Computed values

Calculations on magnesium on the tin site in rutile SnO2 (space group P4_2/mnm) (Q = -1, S = 1/2, point group ~Cs) with HSE06 yield a total magnesium spin population of 0.00 electrons, a total oxygen spin population of 1.02 electrons and a total tin spin population of -0.01 electrons. With r²SCAN on HSE06 geometries, we obtain for a substitutional magnesium impurity in diamond cubic Si (space group Fd-3m) (charge state +1, total spin 3/2, approximate point group Td (-43m)) (remark: a mean over unlike nuclei or directions) a total magnesium spin population of 0.30 electrons and a total silicon spin population of 2.70 electrons. With HSE06, we obtain for Mg on Si's site next to a vacancy of N in β-Si3N4 (space group P63/m) (charge -2, spin 1/2, on the N site with 3 Si at a mean 1.73 Å, about Cs symmetry) a total magnesium spin population of 0.08 electrons, a total nitrogen spin population of 0.28 electrons and a total silicon spin population of 0.64 electrons. Calculations on magnesium on the silicon site next to nitrogen on the oxygen site in α-quartz SiO2 (spin-1 center in the -1 charge state, symmetry close to C1) with DD-PBE0 on HSE06 geometries yield a total magnesium spin population of 0.00 electrons, a total nitrogen spin population of 1.85 electrons, a total oxygen spin population of 0.12 electrons and a total silicon spin population of 0.02 electrons. Calculations on an oxygen interstitial in rock-salt MgO (+1 charge state, S = 1/2, approximate C2h symmetry) with DD-PBE0 on HSE06 geometries yield a total magnesium spin population of -0.01 electrons and a total oxygen spin population of 1.01 electrons. With HSE06, we obtain for magnesium on the titanium site in tetragonal SrTiO3 (q = -1, S = 1/2, approximately C1 symmetry) (remark: this charge is never the stable one; some of the distortion may be the host's own) a total magnesium spin population of 0.00 electrons, a total oxygen spin population of 1.07 electrons, a total strontium spin population of -0.01 electrons and a total titanium spin population of -0.06 electrons.